DFT results

formula  symmetry  system  theory  result
ScGaRb2O4  P2/m  -  DFT-PBEsol  electron band mass 0.34 m_e
Al2Ir2La  I4/mmm  -  WC  density of states N(E) averaged over approximately EF ± 0.2 eV 0.514 states/eV per atom
AlKRb2F6  P-3m1  -  DFT-HSE06  E_f -3.24 eV atom⁻¹
BiAlZn2O6  R3  (11-20) in-plane biaxial strain of -2%  DFT-PBEsol  cell volume per atom 10.6 Å^3/atom
RhTa5  P4/mmm  (001) in-plane biaxial strain of +2%  optB86b-vdW  density of states N(E) averaged over approximately EF ± 0.2 eV 0.814 states/eV per atom; strain energy per atom 12.29 meV/atom; half-trace of the in-plane stress tensor (compression negative) 5.672 GPa
RhZr2Mg  P4mm  pressurized to 3 GPa  DFT-r2SCAN  calculated Eg 0.00 eV
TiMg2Se4  Fd-3m  pressurized to 1.5 GPa  PBEsol+U  wavenumber of the lowest-lying optical phonon at the Brillouin zone centre (negative if imaginary) 59.87 1/cm
La2PtCu3  Pmm2  -  DFT-HSE06  density of states N(E) averaged over approximately EF ± 0.4 eV 0.524 states/eV per atom
PbIn2CdAs4  I-42m  -  DFT-HSE06  E_f -0.21 eV atom⁻¹
Zr3S4Te2  P-3m1  (0001)-plane biaxial strain: +1%, cell clamped out of plane  DFT (LDA)  density of states N(E) averaged over approximately EF ± 0.2 eV 0.268 states/eV per atom; strain energy per atom 1.471 meV/atom; half-trace of the in-plane stress tensor (compression negative) 1.056 GPa
InKO2  P6_3/mmc  (11-20) in-plane biaxial strain of -1%  DFT-HSE06  wavenumber of the lowest-lying optical phonon at the Brillouin zone centre (negative if imaginary) 54.22 1/cm
Mg3Ba2Ge  R-3m  -  SevenNet-0 (machine-learned potential)  G_Hill 12.82 GPa; isotropic Young's modulus in the Voigt–Reuss–Hill (VRH) scheme 33.19 GPa; C11 46.70 GPa; C12 20.85 GPa; C13 17.83 GPa; C33 38.10 GPa